Computed values

| Formula | Symmetry | Functional | Remark | Result |
|---|---|---|---|---|
| Al2O7Zr2 | No. 227 | MACE-MPA-0 (machine-learned potential) | - | formation enthalpy -2.62 eV atom⁻¹ |
| Al3Co4Sn | No. 123 | r2SCAN meta-GGA | without LO-TO splitting | highest-frequency Γ mode without LO–TO splitting 418 cm⁻¹ |
| In2AlGaSe6 | P1 | r2SCAN meta-GGA | - | lowest Γ-point phonon frequency excluding acoustic modes (imaginary reported as negative) 46.92 cm⁻¹; average high-frequency dielectric constant 6.432; static refractive index n(0) averaged over directions 2.536 |
| Ag3GaIn2O6 | No. 12 | WC | doubtful: it includes the strain energy of another functional's geometry | formation enthalpy -1.13 eV atom⁻¹ |